DFT results

Formula, Symmetry, Case, Method, Remark, γ_surf [J/m^2], experiment
monoclinic ZrO2, P21/c, "(010) surface, 5.2 Å film", DFT (LDA), doubtful: it includes the strain energy of another functional's geometry, 2.58, "ZrO2 (monoclinic, P21/c): mean surface energy 3.4 J/m² (surface enthalpy, anhydrous surface, averaged over facets, calorimetry on nanoparticles)"